Calculated properties

Within r2SCAN+rVV10, CdAlAsSe [R3m, No. 160] is found to have a u_rms,∥c(Cd, 298 K) of 0.115 Å, a root-mean-square displacement of cadmium perpendicular to the c axis at 298 K of 0.141 Å, a u_rms,∥c(Al, 298 K) of 0.102 Å, a root-mean-square displacement of aluminum perpendicular to the c axis at 298 K of 0.099 Å, a u_rms,∥c(As, 298 K) of 0.103 Å and a root-mean-square displacement of arsenic perpendicular to the c axis at 298 K of 0.093 Å.
Within r2SCAN, SrAcAl3O7 [Cmm2, No. 35] is found to have a r.m.s. amplitude of vibration of actinium parallel to the a axis at 298 K of 0.082 Å, an rms displacement of Ac along the b axis at 298 K of 0.062 Å, a u_rms,∥c(Ac, 298 K) of 0.071 Å, a r.m.s. amplitude of vibration of oxygen parallel to the a axis at 298 K of 0.090 Å, an rms displacement of O along the b axis at 298 K of 0.089 Å and a u_rms,∥c(O, 298 K) of 0.081 Å.
BaSr2Mn2Si4O14 [C2, No. 5] was studied in r2SCAN+U, where its r.m.s. amplitude of vibration of barium parallel to the a axis at 298 K equals 0.082 Å, its rms displacement of Ba along the b axis at 298 K equals 0.084 Å, its u_rms,∥c(Ba, 298 K) equals 0.088 Å, its r.m.s. amplitude of vibration of strontium parallel to the a axis at 298 K equals 0.081 Å, its rms displacement of Sr along the b axis at 298 K equals 0.079 Å and its u_rms,∥c(Sr, 298 K) equals 0.080 Å.
Within r2SCAN+rVV10, CsRb2TlCl4 [P2/m, No. 10] is found to have a r.m.s. amplitude of vibration of cesium parallel to the a axis at 298 K of 0.184 Å, an rms displacement of Cs along the b axis at 298 K of 0.177 Å, a u_rms,∥c(Cs, 298 K) of 0.176 Å, a r.m.s. amplitude of vibration of rubidium parallel to the a axis at 298 K of 0.182 Å, an rms displacement of Rb along the b axis at 298 K of 0.173 Å and a u_rms,∥c(Rb, 298 K) of 0.186 Å.
Within r2SCAN, AlCrRhO6 [P4_2nm, No. 102] is found to have a u_rms,∥c(O, 298 K) of 0.060 Å and a root-mean-square displacement of oxygen perpendicular to the c axis at 298 K of 0.068 Å.
SrYCuSe2S [Cmcm, No. 63] was studied in r2SCAN, where its r.m.s. amplitude of vibration of strontium parallel to the a axis at 298 K equals 0.090 Å, its rms displacement of Sr along the b axis at 298 K equals 0.103 Å, its u_rms,∥c(Sr, 298 K) equals 0.139 Å, its r.m.s. amplitude of vibration of yttrium parallel to the a axis at 298 K equals 0.081 Å, its rms displacement of Y along the b axis at 298 K equals 0.095 Å and its u_rms,∥c(Y, 298 K) equals 0.083 Å.
Within r2SCAN, CdSeO3 [Pnma, No. 62] is found to have a r.m.s. amplitude of vibration of oxygen parallel to the a axis at 298 K of 0.108 Å, an rms displacement of O along the b axis at 298 K of 0.102 Å and a u_rms,∥c(O, 298 K) of 0.097 Å.
Within r2SCAN, K2Cu2GeS4 [P2/c, No. 13] is found to have a r.m.s. amplitude of vibration of germanium parallel to the a axis at 298 K of 0.100 Å, an rms displacement of Ge along the b axis at 298 K of 0.104 Å, a u_rms,∥c(Ge, 298 K) of 0.101 Å, a r.m.s. amplitude of vibration of sulfur parallel to the a axis at 298 K of 0.115 Å, an rms displacement of S along the b axis at 298 K of 0.114 Å and a u_rms,∥c(S, 298 K) of 0.117 Å.
Within r2SCAN, Sc6NiTe2 [P-62m] is found to have a u_rms,∥c(Sc, 298 K) of 0.105 Å, a root-mean-square displacement of scandium perpendicular to the c axis at 298 K of 0.092 Å, a u_rms,∥c(Ni, 298 K) of 0.089 Å, a root-mean-square displacement of nickel perpendicular to the c axis at 298 K of 0.170 Å, a u_rms,∥c(Te, 298 K) of 0.077 Å and a root-mean-square displacement of tellurium perpendicular to the c axis at 298 K of 0.084 Å.
Within r2SCAN+rVV10, AgGaTeSe [Cc, No. 9] is found to have a r.m.s. amplitude of vibration of tellurium parallel to the a axis at 298 K of 0.122 Å, an rms displacement of Te along the b axis at 298 K of 0.125 Å, a u_rms,∥c(Te, 298 K) of 0.145 Å, a r.m.s. amplitude of vibration of selenium parallel to the a axis at 298 K of 0.124 Å, an rms displacement of Se along the b axis at 298 K of 0.126 Å and a u_rms,∥c(Se, 298 K) of 0.119 Å.
La2MnVO6 [P2_1/c, No. 14] was studied in r2SCAN+U, where its r.m.s. amplitude of vibration of lanthanum parallel to the a axis at 298 K equals 0.083 Å, its rms displacement of La along the b axis at 298 K equals 0.084 Å, its u_rms,∥c(La, 298 K) equals 0.080 Å, its r.m.s. amplitude of vibration of manganese parallel to the a axis at 298 K equals 0.075 Å, its rms displacement of Mn along the b axis at 298 K equals 0.074 Å and its u_rms,∥c(Mn, 298 K) equals 0.075 Å.
BaBe2N2 [I4/mcm, No. 140] was studied in r2SCAN, where its u_rms,∥c(Ba, 298 K) equals 0.084 Å, its root-mean-square displacement of barium perpendicular to the c axis at 298 K equals 0.081 Å, its u_rms,∥c(Be, 298 K) equals 0.089 Å, its root-mean-square displacement of beryllium perpendicular to the c axis at 298 K equals 0.069 Å, its u_rms,∥c(N, 298 K) equals 0.121 Å and its root-mean-square displacement of nitrogen perpendicular to the c axis at 298 K equals 0.065 Å.
Within r2SCAN, Zn2(SO3)(SO4) [P-1] is found to have a r.m.s. amplitude of vibration of oxygen parallel to the a axis at 298 K of 0.120 Å, an rms displacement of O along the b axis at 298 K of 0.116 Å and a u_rms,∥c(O, 298 K) of 0.107 Å.
Within r2SCAN, BaAuSF [Cmme, No. 67] is found to have a r.m.s. amplitude of vibration of sulfur parallel to the a axis at 298 K of 0.117 Å, an rms displacement of S along the b axis at 298 K of 0.121 Å, a u_rms,∥c(S, 298 K) of 0.114 Å, a r.m.s. amplitude of vibration of fluorine parallel to the a axis at 298 K of 0.113 Å, an rms displacement of F along the b axis at 298 K of 0.117 Å and a u_rms,∥c(F, 298 K) of 0.119 Å.
Within r2SCAN, PtSiS [Pca21] is found to have a r.m.s. amplitude of vibration of sulfur parallel to the a axis at 298 K of 0.062 Å, an rms displacement of S along the b axis at 298 K of 0.062 Å and a u_rms,∥c(S, 298 K) of 0.062 Å.
La2(SeO3)3 [Pnma, No. 62] was studied in r2SCAN, where its r.m.s. amplitude of vibration of oxygen parallel to the a axis at 298 K equals 0.104 Å, its rms displacement of O along the b axis at 298 K equals 0.130 Å and its u_rms,∥c(O, 298 K) equals 0.114 Å.
Within r2SCAN+rVV10, CsKYb2P2 [P4mm, No. 99] is found to have a u_rms,∥c(Cs, 298 K) of 0.139 Å, a root-mean-square displacement of cesium perpendicular to the c axis at 298 K of 0.183 Å, a u_rms,∥c(K, 298 K) of 0.173 Å, a root-mean-square displacement of potassium perpendicular to the c axis at 298 K of 0.239 Å, a u_rms,∥c(Yb, 298 K) of 0.139 Å and a root-mean-square displacement of ytterbium perpendicular to the c axis at 298 K of 0.109 Å.
Within r2SCAN+U, Ca2BiCrO6 [Cmc2_1, No. 36] is found to have a r.m.s. amplitude of vibration of calcium parallel to the a axis at 298 K of 0.093 Å, an rms displacement of Ca along the b axis at 298 K of 0.108 Å, a u_rms,∥c(Ca, 298 K) of 0.088 Å, a r.m.s. amplitude of vibration of bismuth parallel to the a axis at 298 K of 0.091 Å, an rms displacement of Bi along the b axis at 298 K of 0.078 Å and a u_rms,∥c(Bi, 298 K) of 0.075 Å.
Within r2SCAN, CaFe2O4-type BaGd2O4 is found to have a r.m.s. amplitude of vibration of barium parallel to the a axis at 298 K of 0.080 Å, an rms displacement of Ba along the b axis at 298 K of 0.081 Å, a u_rms,∥c(Ba, 298 K) of 0.086 Å, a r.m.s. amplitude of vibration of gadolinium parallel to the a axis at 298 K of 0.071 Å, an rms displacement of Gd along the b axis at 298 K of 0.065 Å and a u_rms,∥c(Gd, 298 K) of 0.069 Å.
Within r2SCAN, Ca3SbBO3 [P6_3/mmc, No. 194] is found to have a u_rms,∥c(Ca, 298 K) of 0.087 Å, a root-mean-square displacement of calcium perpendicular to the c axis at 298 K of 0.092 Å, a u_rms,∥c(Sb, 298 K) of 0.078 Å, a root-mean-square displacement of antimony perpendicular to the c axis at 298 K of 0.092 Å, a u_rms,∥c(B, 298 K) of 0.088 Å and a root-mean-square displacement of boron perpendicular to the c axis at 298 K of 0.070 Å.
Within r2SCAN+U, MgCrV(PO4)2F2 [P-1, No. 2] is found to have a r.m.s. amplitude of vibration of oxygen parallel to the a axis at 298 K of 0.086 Å, an rms displacement of O along the b axis at 298 K of 0.084 Å, a u_rms,∥c(O, 298 K) of 0.099 Å, a r.m.s. amplitude of vibration of fluorine parallel to the a axis at 298 K of 0.097 Å, an rms displacement of F along the b axis at 298 K of 0.085 Å and a u_rms,∥c(F, 298 K) of 0.087 Å.
morinite (NaCa2Al2(PO4)2(OH)F4·2H2O) was studied in r2SCAN, where its r.m.s. amplitude of vibration of phosphorus parallel to the a axis at 298 K equals 0.070 Å, its rms displacement of P along the b axis at 298 K equals 0.068 Å, its u_rms,∥c(P, 298 K) equals 0.065 Å, its r.m.s. amplitude of vibration of oxygen parallel to the a axis at 298 K equals 0.093 Å, its rms displacement of O along the b axis at 298 K equals 0.087 Å and its u_rms,∥c(O, 298 K) equals 0.089 Å.
Ba4CaF10 [I4/m, No. 87] was studied in r2SCAN, where its u_rms,∥c(Ba, 298 K) equals 0.089 Å, its root-mean-square displacement of barium perpendicular to the c axis at 298 K equals 0.090 Å, its u_rms,∥c(Ca, 298 K) equals 0.096 Å, its root-mean-square displacement of calcium perpendicular to the c axis at 298 K equals 0.096 Å, its u_rms,∥c(F, 298 K) equals 0.114 Å and its root-mean-square displacement of fluorine perpendicular to the c axis at 298 K equals 0.114 Å.
BeZnGe2As4 [I-42m, No. 121] was studied in r2SCAN, where its u_rms,∥c(As, 298 K) equals 0.081 Å and its root-mean-square displacement of arsenic perpendicular to the c axis at 298 K equals 0.082 Å.
Within r2SCAN, Li2B2S5 [Cmcm, No. 63] is found to have a r.m.s. amplitude of vibration of lithium parallel to the a axis at 298 K of 0.201 Å, an rms displacement of Li along the b axis at 298 K of 0.159 Å, a u_rms,∥c(Li, 298 K) of 0.161 Å, a r.m.s. amplitude of vibration of boron parallel to the a axis at 298 K of 0.136 Å, an rms displacement of B along the b axis at 298 K of 0.130 Å and a u_rms,∥c(B, 298 K) of 0.135 Å.
Within r2SCAN, ZnGaON [Pmc21] is found to have a r.m.s. amplitude of vibration of zinc parallel to the a axis at 298 K of 0.081 Å, an rms displacement of Zn along the b axis at 298 K of 0.074 Å, a u_rms,∥c(Zn, 298 K) of 0.076 Å, a r.m.s. amplitude of vibration of gallium parallel to the a axis at 298 K of 0.062 Å, an rms displacement of Ga along the b axis at 298 K of 0.067 Å and a u_rms,∥c(Ga, 298 K) of 0.067 Å.
Cu2BeGeS4 [I-42m, No. 121] was studied in r2SCAN, where its u_rms,∥c(Cu, 298 K) equals 0.104 Å, its root-mean-square displacement of copper perpendicular to the c axis at 298 K equals 0.114 Å, its u_rms,∥c(Be, 298 K) equals 0.098 Å, its root-mean-square displacement of beryllium perpendicular to the c axis at 298 K equals 0.097 Å, its u_rms,∥c(Ge, 298 K) equals 0.081 Å and its root-mean-square displacement of germanium perpendicular to the c axis at 298 K equals 0.080 Å.
Sr6HoSc(BO3)6 [R-3, No. 148] was studied in r2SCAN, where its u_rms,∥c(B, 298 K) equals 0.076 Å, its root-mean-square displacement of boron perpendicular to the c axis at 298 K equals 0.079 Å, its u_rms,∥c(O, 298 K) equals 0.089 Å and its root-mean-square displacement of oxygen perpendicular to the c axis at 298 K equals 0.099 Å.
Within r2SCAN+rVV10, In2SiSeS2 [P-1, No. 2] is found to have a r.m.s. amplitude of vibration of indium parallel to the a axis at 298 K of 0.238 Å, an rms displacement of In along the b axis at 298 K of 0.227 Å, a u_rms,∥c(In, 298 K) of 0.274 Å, a r.m.s. amplitude of vibration of silicon parallel to the a axis at 298 K of 0.147 Å, an rms displacement of Si along the b axis at 298 K of 0.132 Å and a u_rms,∥c(Si, 298 K) of 0.127 Å.
TlAgTe [Pnma, No. 62] was studied in r2SCAN+rVV10, where its r.m.s. amplitude of vibration of tellurium parallel to the a axis at 298 K equals 0.146 Å, its rms displacement of Te along the b axis at 298 K equals 0.127 Å and its u_rms,∥c(Te, 298 K) equals 0.146 Å.
Within r2SCAN, SrMn2AsP [I4mm] is found to have a u_rms,∥c(Sr, 298 K) of 0.120 Å, a root-mean-square displacement of strontium perpendicular to the c axis at 298 K of 0.115 Å, a u_rms,∥c(Mn, 298 K) of 0.105 Å, a root-mean-square displacement of manganese perpendicular to the c axis at 298 K of 0.089 Å, a u_rms,∥c(As, 298 K) of 0.093 Å and a root-mean-square displacement of arsenic perpendicular to the c axis at 298 K of 0.094 Å.
Within r2SCAN, Tb(SeO3)Cl [Pnma, No. 62] is found to have a r.m.s. amplitude of vibration of terbium parallel to the a axis at 298 K of 0.103 Å, an rms displacement of Tb along the b axis at 298 K of 0.080 Å, a u_rms,∥c(Tb, 298 K) of 0.085 Å, a r.m.s. amplitude of vibration of selenium parallel to the a axis at 298 K of 0.099 Å, an rms displacement of Se along the b axis at 298 K of 0.098 Å and a u_rms,∥c(Se, 298 K) of 0.101 Å.